Computed values

F6 Fe1 K1 Pd1 (#99) by HSE => magnetic moment 0.00 Bohr magnetons per atom
BaCoF4 (I41/a) by r2SCAN+U (remark: the magnetic order is undecided) => magnetic moment 0.00 Bohr magnetons per atom
C2 Hg1 In1 O6 (#148) by r²SCAN => magnetic moment 0.00 Bohr magnetons per atom
CsTe4 (P21/c) by r2SCAN+rVV10 => magnetic moment 0.00 Bohr magnetons per atom
NaBiCu2O4 (P4/mmm) by r2SCAN+rVV10 => magnetic moment 0.00 Bohr magnetons per atom
NaBe4As3 (R-3m) by GGA-PBE => magnetic moment 0.00 Bohr magnetons per atom
Te2 Zn2 Zr7 (#44) by r²SCAN => magnetic moment 0.00 Bohr magnetons per atom
Ca2 Co1 O3 (#70) by r2SCAN+U (remark: the magnetic order is undecided) => magnetic moment 0.50 Bohr magnetons per atom
Fe2TeO6 (iron(III) tellurate) (#136) by r2SCAN+U+rVV10 => magnetic moment 0.00 Bohr magnetons per atom
Hf3B4As (P-6m2) by r²SCAN => magnetic moment 0.00 Bohr magnetons per atom
BiHf4Te3 (P-6m2) by r²SCAN => magnetic moment 0.00 Bohr magnetons per atom
Ag1 As1 K2 (#63) by HSEsol => magnetic moment 0.00 Bohr magnetons per atom
Ag2 S3 Zr1 (#157) by HSEsol => magnetic moment 0.00 Bohr magnetons per atom
KFeO(TeO3) (P3) by r2SCAN+rVV10 => magnetic moment 0.00 Bohr magnetons per atom
Eu2Bi2Te2S3 (P-3m1) by r2SCAN+rVV10 (remark: the magnetic order is undecided) => magnetic moment 1.55 Bohr magnetons per atom
HgZnCrCl4 (I-4) by r2SCAN+U => magnetic moment 0.00 Bohr magnetons per atom